1. isolated Nb adatom on clean β-Mo2N(001): RPBE (remark: the same calculation in r2SCAN+rVV10 missed its lab check on metal adatoms; the adatom is metastable, as it's lower once it enters or rearranges the surface) adsorption energy from the free atom (negative if bound) -4.598 eV
2. hexagonal Zr [P6_3/mmc, no. 194], Au in solid solution: RPBE on r2SCAN geometries (remark: the same calculation in r2SCAN missed its lab check on differences between solutes) equilibrium activation energy of diffusion by vacancies, from its most stable site 2.70 eV